Computed values

Ir(C2H4)2Cp adsorbed on Ir(111) precovered with 5.0 O per nm², 1.61 nm² cell | rev-vdW-DF2 | nearest-neighbour C_ads–Ir_surf distance: 2.28 angstrom | d_max(Ir-C) within the adsorbate: 2.37 angstrom | d_max(C-C) within the adsorbate: 1.48 angstrom